* trigonal tantalum hemicarbide (space group #162): r²SCAN unit-cell parameter a 5.405 Å, cell length c 4.906 Å, volumetric mass density 15.01 g/cm^3, mean NN distance 2.179 Å, shortest interatomic contact 2.177 Å; vs observed: Ta2C (P-3m1): density = 15.1 g/cm³ (298 K)
* rhombohedral LaZnPS (space group #166), (11-20) surface, t_film = 8.6 Å: GGA-PBEsol ionization potential 4.4 eV
* monoclinic Mg5MnS6 (space group #12), Se atom occupying a S lattice site (site 1 of 2), 4.17% Se doping: HISS computed largest gap near EF 3.674 eV, computed HOMO-LUMO gap 3.674 eV, total spin moment ms of the cell 20 Bohr magnetons, largest atomic spin magnetic moment 4.623 Bohr magnetons
* Ba2IrCuO6 (space group I4/m): r²SCAN (remark: doubtful) electronic DOS in a window of about ±0.4 eV centered on the Fermi energy 0.414 states/eV per atom, largest atomic spin magnetic moment 1.463 Bohr magnetons
* monoclinic Fe8Al2Si (space group #12), (100) surface, t_film = 10.0 Å: r²SCAN E_vac − EF 4.1 eV
* orthorhombic TiPdSi (space group #62), As atom occupying a Si lattice site, substitution level 1/16: PET-OMat-S (machine-learned potential) substitution energy 0.2 eV
* orthorhombic SrAu2SnSe4 (space group #23), (010) surface, t_film = 15.8 Å: SOGGA electron affinity (EA) 4.2 eV
* tetragonal Ag2CuSiS4 (space group #82), neutral Cu-on-Si antisite, 32-atom host supercell, chemical potentials taken from the elemental phases: GGA-PBEsol formation energy E_f 2.4 eV
* rhombohedral Sc4Ir2In (space group #166), neutral Sc monovacancy (10-fold site), calculated in a cell of 49 atoms: SG4 electronic DOS in a window of about ±0.4 eV centered on the Fermi energy 0.677 states/eV per atom
* orthorhombic caesium metavanadate (space group #57), (010) surface, t_film = 6.1 Å: GGA-PBEsol E_surf 0.2 J/m^2
* tetragonal Ag2MnSiS4 (space group #121): r²SCAN harmonic mean of the directional hole effective masses 1.029 m0, G_VRH 17.30 GPa, VRH Young's modulus 47.67 GPa, C11 79.84 GPa, C12 57.97 GPa, C13 55.70 GPa
* NiAs-type barium monoxide, (11-20) surface, t_film = 15.0 Å: r²SCAN E_surf 0.7 J/m^2
* Sn3Te4 (space group R-3m): r2SCAN+rVV10 unit-cell parameter a 4.340 Å, cell length c 40.98 Å
* TiS3, neutral Ti-on-S antisite (4-fold site) in a sheet, 32-atom cell: r²SCAN (remark: doubtful) ionization potential 6.1 eV
* Pt3GaO8 (space group R-3m): r2SCAN+D3(BJ) electronic DOS in a window of about ±0.4 eV centered on the Fermi energy 0.597 states/eV per atom
* trigonal Hf2CoNi2Si4 (space group #156): MS0 electronic DOS in a window of about ±0.4 eV centered on the Fermi energy 0.504 states/eV per atom